DFT results

PBEsol ΔSCF on r2SCAN+rVV10 geometries gives a C atom (bonded to H and 2 C, and to Si of the surface) of intact adsorbed MgCp2 on surface of dried amorphous SiO₂, with exposed Si atoms under strain and 1.4 free OH per square nanometre (adsorbed at a surface density of 0.69 × 10¹⁴ per cm²) (remark: not checked against measurements; one small patch, and a learned potential made the glass; the surface is metastable, as it has a lower form; partly dissociated, with a bond stretched by over 18%; at best metastable, as a reacted form is lower) a C 1s CLS (zero at C attached to H, 2 C and Mg in gas-phase Mg(Cp)2) of 0.71 eV.
r²SCAN predicts that a Ga atom (bonded to 5 O; 3.88 Å from the defect) at an O vacancy (charge 0; the missing O was bonded to 1 In and 2 Zn; nearest metals Zn at 1.6 Å, In at 1.6 Å, Zn at 1.9 Å, Ga at 3.4 Å and Ga at 3.6 Å) in amorphous In-Ga-Zn oxide (In:Ga:Zn = 1:2:1) (remark: not checked against measurements; a learned potential made the glass; with the core hole its sign may differ) has an initial-state Ga 1s core-level binding energy shift relative to the Ga average in the defect-free film of -0.13 eV and a change in the atom's initial-state Ga 1s binding energy on introducing the defect of -0.05 eV.